Computed values

compound & case & method & remark & change in total energy per unit area [meV/Å²] & change in electrostatic potential discontinuity (vacuum above the slab minus vacuum below it) [V] \\
\hline
polar α-In2Se3-type monolayer Ga2S3 carrying a GaSe-type AlS monolayer on top & 1×1 on 1×1 cells, the polar layer strained to fit, as the polar layer's dipole switches from away from GaSe-type AlS to toward it & HSE06-D3(BJ) on r²SCAN+rVV10 geometries & not checked against measurements & 0.51 & 3.364 \\